Computed values

At the RPBE level, monoclinic Al₂TaNbS₈ (C2) (+1.5% biaxial strain in the (001) plane) shows a mean electron effective mass of 0.76 electron masses.